Calculated properties

Q: What does PBEsol+DMFT give for tetragonal BaVNiP2 (I-4m2) (+1.6% biaxial (110) strain at constant perpendicular cell length)?
A: The long-time d-shell moment in the paramagnet (maximum over sites) is 0.793 μB, the maximum instantaneous local moment of a d shell is 2.005 μB and the mass enhancement factor is 1.737.

Task: estimate the PBEsol+DMFT result for Rh3AsP (I212121).
Answer: long-time d-shell moment in the paramagnet (maximum over sites) 0.072 μB, maximum instantaneous local moment of a d shell 1.181 μB and mass enhancement factor 1.104

Task: estimate the PBEsol+DMFT result for tetragonal FePt2Ni (P4/mmm) (-2.25% [001] uniaxial strain).
Answer: long-time d-shell moment in the paramagnet (maximum over sites) 2.803 μB and maximum instantaneous local moment of a d shell 2.969 μB

Q: What does PBEsol+DMFT give for tetragonal CaPd2P4 (I4/mmm)?
A: The long-time d-shell moment in the paramagnet (maximum over sites) is 0.017 μB, the maximum instantaneous local moment of a d shell is 0.714 μB and the mass enhancement factor is 1.013.